regular C-C bond with added H and OH near the interface of SiO2 on the polar faces of 4H-SiC (model 4), 1.1 Å deep in 4H-SiC, interface 1, Si-face (0001) 4H-SiC/SiO2 / r²SCAN (remark: one site in one model; a lower structure may be missing; not checked against measurements) / binding energy (positive if bound) relative to a free H atom and a free OH radical (charge 0 before and after) 3.13 eV / binding energy (positive if bound) relative to a free H atom and a free OH radical (Fermi level at mid-gap of 4H-SiC) 3.13 eV